Calculated properties

## IrNi (space group R-3m), (10-10) surface, 5.3 Å film
PBEsol+SOC results
remark: doubtful: it includes the strain energy of another functional's geometry
surface energy: 2.85 J/m2

## I6Mg2V (space group No. 162)
r²SCAN results
largest spin moment on one atom: 2.653 μB

## La2MgNi3Sb4 (space group No. 115), neutral antimony self-interstitial, supercell size: 30 atoms, reference: pure elements
LDA results
remark: doubtful: it includes the strain energy of another functional's geometry
formation energy: 1.76 eV

## Zr5FeSb3 (space group P63/mcm)
HSE06 results
density of states within about 0.4 eV of the Fermi level: 0.505 states/eV per atom
spin polarisation near the Fermi level: 5.58 %
largest spin moment on one atom: 2.850 μB

## KNaO2Tl2 (space group No. 8)
HSE06 results
calculated widest gap near the Fermi level: 1.706 eV
calculated gap between filled and empty levels: 1.706 eV

## hexagonal close-packed ruthenium (10-11), slab thickness = 10.2 Å
LDA results
work function: 5.30 eV
observed: Ru (hexagonal close packed, P63/mmc): work function 4.71 eV

## Cd5PbS3Te3 (space group No. 8), neutral sulfur-on-tellurium antisite (next to 4 Cd), supercell of 36 atoms
rMS-RPBEl results
calculated widest gap near the Fermi level: 1.148 eV
calculated gap between filled and empty levels: 1.148 eV

## Ga6Al2N7P (space group P3m1), As substituting for N (site 3 of 7), 14.3% As
rev-vdW-DF2 results
density of states within about 0.4 eV of the Fermi level: 0.085 states/eV per atom

## HfS2Se2Ta (space group No. 8), sheet, 1 layer thick
LDA results
calculated band gap: 0.00 eV

## FeRu4CoAl6 (space group Amm2)
PET-OMat-S (machine-learned potential) results
remark: not the ground state
bulk modulus: 182 GPa

## Co3Mo2Nb2 (space group No. 156)
PBEsol results
shear modulus (Hill average): 137.5 GPa
Young's modulus (Hill average): 349.6 GPa
highest zone-centre vibration of the computed cell: 371.8 cm⁻¹
Poisson's ratio (Hill average): 0.271
longitudinal speed of sound in a polycrystal: 6.711 km/s
transverse speed of sound in a polycrystal: 3.760 km/s

## LaAg4Al2 (space group I4/mmm), (100) surface, 3.5 Å film
r2SCAN+SOC results
remark: doubtful
density of states within about 0.2 eV of the Fermi level: 0.547 states/eV per atom

## CuS2Sc5Se6 (space group No. 160)
PET-MAD-S 1.6 (machine-learned potential) results
volume: 23.5 Å³/atom

## Cs2CaMnF6 (space group Fm-3m), neutral Ca-on-Cs antisite, 30-atom cell
HSE06 results
calculated widest gap near the Fermi level: 3.461 eV
calculated gap between filled and empty levels: 1.111 eV
net spin moment of the cell: 14 μB
largest spin moment on one atom: 4.650 μB

## C5Ta4W (100) (space group No. 12), slab thickness = 13.5 Å
PBEsol results
density of states within about 0.2 eV of the Fermi level: 0.441 states/eV per atom

## FGaS (space group No. 58)
HISS results
electron effective mass: 0.36 m_e

## chalcopyrite zinc tin arsenide
PBEsol results
elastic constant C44: 42.14 GPa
Poisson's ratio (Hill average): 0.277
longitudinal speed of sound in a polycrystal: 4.333 km/s
transverse speed of sound in a polycrystal: 2.405 km/s
elastic Debye temperature: 272.5 K
observed: transverse speed of sound 2.49 km/s, Debye temperature 271 K (chalcopyrite)

## YScAuAg, (110) film, about 10 Å thick, with Zn for the outermost Ag
HSE06 results
density of states within about 0.2 eV of the Fermi level: 0.760 states/eV per atom

## La2PdCuGe2 (space group P-6m2)
PBEsol results
density of states within about 0.4 eV of the Fermi level: 0.669 states/eV per atom

## Hf2Zn (100) (space group No. 139), slab thickness = 11.2 Å
LDA results
work function: 3.90 eV

## LiNbO3-type ZnSnO3 (space group R3c), Pd substituting for Sn, 1 in 8
DD-RSH-CAM results
calculated widest gap near the Fermi level: 4.850 eV
calculated gap between filled and empty levels: 4.850 eV
observed: undoped ZnSnO3 (R3c): band gap 3.4 eV

## Ga3P2As (space group P3m1), Sn substituting for Ga (site 2 of 6), 1 in 24
r²SCAN results
remark: doubtful: the moment doesn't fit the electron count, so bands are partly filled on this k-mesh
net spin moment of the cell: 0.555 μB
largest spin moment on one atom: 0.050 μB

## Al2C3Nb2Ti3 (space group No. 166), neutral titanium-on-niobium antisite, supercell of 40 atoms
r2SCAN-L results
density of states within about 0.4 eV of the Fermi level: 0.372 states/eV per atom

## Pd2Si2Y (100) (space group No. 139), slab thickness = 12.3 Å
PBEsol results
density of states within about 0.2 eV of the Fermi level: 0.611 states/eV per atom